Computed values

clean GaAs(110), surface As atom (bonded to 3 Ga, and to Hf of the adsorbate; 0.3 Å below the adsorbate-free surface's top heavy atom; one of 2 alike) beside the adsorbed product of the step Hf(NMe2)4 → Hf(NMe2)3* + NMe2*, adsorbate coverage of 0.74 per nm² by r²SCAN+rVV10 (remark: the product may have lower forms) → distance from As to its nearest bonded Ga neighbour 2.40 angstrom, largest bond length d(As–Ga) 2.57 angstrom, As(surface)-Hf(adsorbate) bond distance 2.69 angstrom